| Formula | Case | Method | Remark | Harmonic wavenumber [cm-1] |
|---|---|---|---|---|
| ferroelectric orthorhombic hafnium(IV) oxide | complex formed by a titanium-on-hafnium substitution and a hydrogen interstitial defect, charge -3, C1 symmetry, local vibrational mode: the 2nd highest of 3 | RPBE at r²SCAN's lattice | - | 1378 |
| adsorbate-free Ta(110) | band of the bend of CH bonded to two C and two Ta (mixed with the C-C stretch of CH bonded to two C and Ta; the highest in wavenumber of 9 such; one mode per cell) at the reacting site after the step RuCp2 → Ru(C5H5)* + C5H5*, 1.2 nm² cell | rev-vdW-DF2 | such values missed their lab check in r2SCAN+rVV10; the product may have lower forms | 1284 |